| formula | method | remark | maximum possible log10 k∞ at 200 °C, k∞ in s⁻¹ | maximum possible log10 k∞ at 300 °C, k∞ in s⁻¹ | maximum possible log10 k∞ at 400 °C, k∞ in s⁻¹ |
|---|---|---|---|---|---|
| the gas-phase reaction V(vinyl)Cl3 → VCl3 + vinyl | a collision-limit estimate on ωB97M(2)//PBE0-D3(BJ) | not checked against measurements | -6.1 | -1.8 | 1.2 |